Calculated properties

According to r²SCAN+rVV10, Cs4CaCd3Cl12 in Im-3m has an average Bader volume of Cs of 37.3 Å3, an average Bader volume of Ca of 12.5 Å3, an average Bader volume of Cd of 15.4 Å3 and an average Bader volume of Cl of 31.0 Å3. According to r²SCAN, EuPtSi in P2_13 has an average Bader volume of Eu of 20.5 Å3, an average Bader volume of Pt of 30.5 Å3 and an average Bader volume of Si of 15.1 Å3. According to r²SCAN+rVV10, PtH2Cl6 in C2/c has an average Bader volume of Pt of 14.3 Å3, an average Bader volume of H of 4.1 Å3 and an average Bader volume of Cl of 28.8 Å3. According to r²SCAN+rVV10, ScAsS3 in Pnma has an average Bader volume of Sc of 10.0 Å3, an average Bader volume of As of 19.4 Å3 and an average Bader volume of S of 27.2 Å3. According to r²SCAN+U, SrY3Fe4O12 in Pm has an average Bader volume of Sr of 14.8 Å3, an average Bader volume of Y of 12.2 Å3, an average Bader volume of Fe of 7.2 Å3 and an average Bader volume of O of 12.3 Å3. At the r²SCAN level, WMoCr in Amm2 shows an average Bader volume of W of 16.7 Å3, an average Bader volume of Mo of 15.3 Å3 and an average Bader volume of Cr of 11.3 Å3. At the r²SCAN level, HfZnGa in P63/mmc shows an average Bader volume of Hf of 15.4 Å3, an average Bader volume of Zn of 15.8 Å3 and an average Bader volume of Ga of 18.5 Å3. According to r²SCAN, Ca8Pd2Ag in Cm has an average Bader volume of Ca of 21.5 Å3, an average Bader volume of Pd of 59.0 Å3 and an average Bader volume of Ag of 59.6 Å3. According to r²SCAN+rVV10, C3H2AgN3O2 in P2_1/c has an average Bader volume of Ag of 17.6 Å3, an average Bader volume of C of 7.0 Å3, an average Bader volume of O of 12.6 Å3, an average Bader volume of N of 16.7 Å3 and an average Bader volume of H of 2.9 Å3. At the r²SCAN level, CaScAu2Ga2 in P-3m1 shows an average Bader volume of Ca of 14.3 Å3, an average Bader volume of Sc of 11.0 Å3, an average Bader volume of Au of 28.9 Å3 and an average Bader volume of Ga of 18.9 Å3. According to r²SCAN, Nb5Si4 in P4_12_12 has an average Bader volume of Nb of 14.7 Å3 and an average Bader volume of Si of 17.2 Å3. According to r²SCAN, Y2Mg3Cu4 in C2/m has an average Bader volume of Y of 17.8 Å3, an average Bader volume of Mg of 8.1 Å3 and an average Bader volume of Cu of 28.1 Å3.